Computed values

With r2SCAN, we obtain for α-zinc metaphosphate an E_f of -2.2 eV/atom. When ZnP2O6 (phase not stated) is measured, the formation enthalpy is -497.9 kcal/mol (single crystal, 298.15 K).
With r²SCAN+rVV10, we obtain for tetragonal bismuth oxychloride [P4/nmm] an E_f of -1.5 eV/atom. In experiments on it, the formation enthalpy is -366.9 kJ/mol, or -1.268 eV/atom (tetragonal, 298 K).